Zr2O3Se [Pmm2], substitutional Hf impurity at the Zr site (next to 6 O), on 1 of 8 sublattice sites
functional: DFT (PBE)
calculated widest DOS gap near the Fermi level EF: 1.375 eV
calculated occupied-unoccupied gap: 1.375 eV

PbF2 [Fm-3m], (111) surface, 6.8 Å film
functional: DFT (PBEsol)
EA: 2.04 eV